Ti_Nb in NbSi2(10-12) (Si-terminated, site depth 3.3 Å) by rev-vdW-DF2 (remark: this method missed its lab check on pure metals) -> substitution energy of Ti for Nb relative to bulk Ti and bulk Nb -0.06 eV, energy change on moving the impurity to this site from an equivalent site 4.1 Å below the surface -0.10 eV
polar orthorhombic ZrO2 (space group Pca2_1) with 12.5% of the cations replaced by Lu and 12.5% by Nb, stress-free, one quasi-random Zr24Lu4Nb4O64 cell, single domain, axis 1 the long one and 3 along the polarization as counted from fluorite by GGA-PBEsol (remark: not checked against measurements) -> elastic stiffness constant C11 332 GPa, elastic stiffness constant C22 357 GPa, elastic stiffness constant C33 345 GPa, elastic stiffness constant C23 119 GPa, elastic stiffness constant C13 99 GPa, elastic stiffness constant C12 129 GPa
NiSi2 (No. 225), unsupported 0.93-nm-thick nanosheet with (111) faces, made, 9 atomic layers, both faces Si-terminated and cut 0.78 Å above the next Ni layer, 300 K, current along [10-1] by RPBE on rescaled r2SCAN geometries (remark: not checked against measurements) -> ballistic Landauer conductance per unit width at μ − EF = -0.2 eV 5.27 G₀/nm, ballistic Landauer conductance per unit width at μ − EF = -0.1 eV 5.51 G₀/nm, ballistic Landauer conductance per unit width at μ − EF = +0.1 eV 9.69 G₀/nm, ballistic Landauer conductance per unit width at μ − EF = +0.2 eV 9.65 G₀/nm
gaseous TiCp(OH)2, name: (cyclopentadienyl)dihydroxotitanium by ωB97M-V//ωB97X-D3(BJ) -> cation relaxation energy (E_relaxed − E_neutral geometry) -0.19 eV
gas-phase reaction BH2(OEt) → BH + EtOH by CCSD(T)//PBE0-D3(BJ) (remark: not checked against measurements; the saddle lies below the separated products) -> single-step barrier height in enthalpy at 298 K 455.0 kJ/mol
gaseous W(NtBu)(NMe2), name: (tert-butylimido)(dimethylamido)tungsten by binary-encounter-Bethe (BEB) theory on Hartree-Fock orbitals with an ωB97M-V threshold (remark: not checked against measurements; its ionization threshold is unsure; Hartree-Fock's electronic state may differ from DFT's; a ground state's spin is unsure) -> kiz (Maxwellian, Te = 2 eV) 1e-15 m³/s, kiz (Maxwellian, Te = 3 eV) 6.4e-15 m³/s, kiz (Maxwellian, Te = 5 eV) 3.7e-14 m³/s, kiz (Maxwellian, Te = 10 eV) 1.8e-13 m³/s
O vacancy near the interface of SiO2 on the (0001) and (000-1) faces of 4H-SiC, 4.0 Å into the amorphous SiO2 from interface 1, the Si face, (0001), of 4H-SiC against SiO2, at a site bonded to 2 Si by HISS (remark: one site in one model; a nearby site is lower; a lower state of another sort isn't counted; the same calculation in HSE06 missed its lab check) -> effective Hubbard correlation energy U of the defect at charge +1 0.18 eV
a-InGaZnO4 obtained at a quenching rate of 3 K ps⁻¹, O atom (bonded to 2 In and 1 Ga at 1.84 to 2.16 Å), defect-free, quenched sample 2 by r²SCAN (remark: such values missed their lab check; a learned potential made the glass) -> C_Q (e²qQ/h) of ¹⁷O 4.81 MHz, quadrupolar asymmetry 0.43
otherwise H-terminated Si(001)-(2×1), reaction SiCl3* + H* → SiCl2* + HCl(g) (elimination from an adsorbed fragment; the group's Cl leaves with the other site's H, and its Si atom bonds to that site) at the two atoms of one dimer (Ge-SiCl3 and Ge-H), 2.36 nm² cell by transition-state theory on ωB97M-V//r2SCAN+rVV10 with a CCSD(T) cluster correction (remark: not checked against measurements) -> lg(k/s⁻¹) at 400 °C -9.4, lg(k/s⁻¹) at 600 °C -3.9, lg(k/s⁻¹) at 800 °C -0.5, lg(k/s⁻¹) at 1000 °C 1.8
hydroxylated (0001) surface of α-Al2O3 with a bridging OH density of 15.3 nm⁻², Mo atom (in C10H24MoN3; bonded to 3 N, and to O of the surface) of the adsorbed product of the step O-H* + Mo(NtBu)2(NMe2)2 → O-Mo(NtBu)2(NMe2)* + HNMe2, coverage 0.73 per nm² by HSE06 ΔSCF on r2SCAN+rVV10 geometries (remark: not checked against measurements; the product may have lower forms; less sure for a transition metal in a compound) -> core-level Mo 3d5/2 binding-energy shift (relative to Mo bonded to 4 N in gaseous Mo(NtBu)2(NMe2)2) -0.13 eV
amorphous In-Zn-O with In:Zn = 2:1, O atom (bonded to 3 In and 1 Zn; to 2 In and 1 Zn without the defect; 3.57 Å from the defect) at interstitial H (charge -1; as a hydroxyl; nearest metals In at 2.6 Å, Zn at 2.7 Å, In at 2.7 Å, In at 2.7 Å and Zn at 2.8 Å) by HSE06 on r2SCAN geometries (remark: such values missed their lab check; a learned potential made the glass; it may ionize in a larger cell; metals trap two of the electrons, and in HSE06 such forms are almost never as stable as charge +1) -> C_Q (e²qQ/h) of ¹⁷O -2.24 MHz
amorphous oxide with a metal composition of In:Ga:Zn = 3:1:2, O atom (neighbours Ga at 1.80 Å (which has 3 O), Zn at 1.98 Å (4 O), In at 2.12 Å (5 O); 2.98 Å from the defect) at an O vacancy (charge +1; the missing O was bonded to 1 In, 1 Ga and 2 Zn; nearest metals Ga at 2.0 Å, Zn at 2.1 Å, Zn at 2.3 Å, In at 2.6 Å and Ga at 3.3 Å) by r²SCAN (remark: not checked against measurements; a learned potential made the glass; this form is never the stable one in HSE06) -> isotropic hyperfine interaction constant of the ¹⁷O nucleus -51.8 MHz, principal value of A(¹⁷O) with the smallest magnitude -34.9 MHz, principal ¹⁷O HFCC (middle in magnitude) -35.6 MHz, largest-magnitude ¹⁷O A-tensor principal component -84.8 MHz
scission of surface-bound CH3C(CH)CH into surface-bound CH3CCH and CH on the Al/Ir termination of IrAl(110) by harmonic transition-state theory on RPBE//rev-vdW-DF2 -> log10 kf(200 °C) in s⁻¹ -3.7, log10 kf(300 °C) in s⁻¹ -1.0, log10 kf(400 °C) in s⁻¹ 1.0, log₁₀(k_−1/s⁻¹), reverse step, per site with θ = 1 for each reacting adsorbate, T = 300 °C 1.2
amorphous oxide with a metal composition of In:Ga:Zn = 3:1:1, O atom (bonded to 2 In, 1 Ga and 1 Zn; 3.40 Å from the defect) at interstitial H (charge -1; as a hydroxyl; nearest metals Ga at 2.4 Å, Zn at 2.7 Å, Ga at 2.8 Å, Zn at 2.8 Å and Zn at 3.0 Å) by r²SCAN (remark: such values missed their lab check; a learned potential made the glass; it may ionize in a larger cell; metals trap two of the electrons, and in HSE06 such forms are almost never as stable as charge +1; includes a lasting rearrangement of the glass) -> C_Q (e²qQ/h) of ¹⁷O 3.20 MHz, quadrupolar asymmetry 0.64
P21/c monoclinic phase of HfO2 with Ca dopants at 3.12% of cation sites and charge-neutralizing O vacancies at 1.56% of sites, clamped to the polar phase's (111) plane at +2% biaxial strain, in its own lowest orientation, one quasi-random Hf31CaO63 cell by r2SCAN+rVV10 -> mean Z* of Ca 2.59 e, mean Z* of Hf 5.13 e, mean Z* of O -2.56 e
P21/c monoclinic phase of ZrO2 with Ca dopants at 3.12% of cation sites and charge-neutralizing O vacancies at 1.56% of sites, clamped to the polar phase's (001) plane at 0% biaxial strain, in its own lowest orientation, one quasi-random Zr31CaO63 cell by GGA-PBEsol (remark: not checked against measurements) -> direction-averaged clamped-strain static permittivity 20.4, ε⊥ at constant strain (long axis ∥ film normal, twofold axis in the film plane) 17.0, tr(ε∞)/3 5.25, minimum principal value of the static relative permittivity tensor at fixed strain 16.8, intermediate principal static dielectric constant (strain-clamped) 21.9, maximum principal static dielectric constant, strain-clamped 22.5